With r2SCAN meta-GGA, we obtain for V3C2N (Immm) (+0.5% biaxial strain in the (001) plane) a lattice constant a of 2.935 Å, a lattice constant b of 4.140 Å, a lattice constant c of 8.763 Å, a density of 5.953 g/cm³, a mean distance to the nearest neighbour of 2.044 Å and a shortest distance from C to its first shell of neighbours of 2.032 Å. Calculations on AlAgZr (P$\bar{6}$m2) (-0.75% axial strain in the [0001] direction) with r2SCAN meta-GGA yield a lattice constant a of 4.512 Å, a lattice constant c of 3.162 Å, a density of 6.732 g/cm³, a mean distance to the nearest neighbour of 2.753 Å, a shortest distance from Ag to its first shell of neighbours of 2.605 Å and a longest distance from Ag to its first shell of neighbours of 2.605 Å. With r2SCAN+rVV10, we obtain for PbO (lead(II) oxide) (Pnma) (at p = 2 GPa) a lattice constant a of 11.73 Å, a lattice constant b of 3.459 Å, a lattice constant c of 3.483 Å, a density of 10.49 g/cm³, a mean distance to the nearest neighbour of 2.216 Å and a shortest distance from O to its first shell of neighbours of 2.216 Å. As measured, PbO (red, P4/nmm) at ambient pressure has a density of 9350 kg/m³ (298 K). Calculations on K$_4$RbCsTe$_2$H$_2$ (I4/mmm) (-1.5% axial strain in the [110] direction) with r2SCAN meta-GGA yield a lattice constant a of 7.693 Å, a lattice constant c of 11.22 Å, a density of 3.161 g/cm³, a mean distance to the nearest neighbour of 2.958 Å, a shortest distance from Te to its first shell of neighbours of 3.846 Å and a longest distance from Te to its first shell of neighbours of 3.927 Å. Calculations on KLiSO$_4$ (I$\bar{4}$) with r2SCAN meta-GGA yield a lattice constant a of 5.401 Å, a lattice constant c of 7.560 Å, a density of 2.140 g/cm³ and a mean distance to the nearest neighbour of 1.725 Å. In experiments on KLiSO4 (P63), the density is 2.393 g/cm³ (293 K). Calculations on Ti3Ta3Al2C4 (P-3m1) with r2SCAN meta-GGA yield a lattice constant a of 3.082 Å, a lattice constant c of 18.90 Å, a density of 8.422 g/cm³ and a mean distance to the nearest neighbour of 2.264 Å. Calculations on YK$_2$O$_6$I (Fm$\bar{3}$m) with r2SCAN meta-GGA yield a lattice constant a of 8.226 Å, a density of 4.654 g/cm³ and a mean distance to the nearest neighbour of 2.121 Å. With r2SCAN meta-GGA, we obtain for HfAg$_2$LiNaS$_4$ (P$\bar{4}$2m) (biaxially strained by +1% in the (001) plane) a lattice constant a of 6.107 Å, a lattice constant c of 6.073 Å, a density of 4.049 g/cm³, a mean distance to the nearest neighbour of 2.508 Å, a shortest distance from Hf to its first shell of neighbours of 2.395 Å and a longest distance from Hf to its first shell of neighbours of 2.395 Å.